{"compound": "ReAl", "space_group": "P4/nmm", "method": "r2SCAN", "ρ [g/cm^3]": 12.55, "energy above the lowest-energy combination of other phases [meV per atom]": -25, "energy of cohesion [eV atom⁻¹]": 5.93, "density of states at the Fermi level [per eV per atom]": 0.15}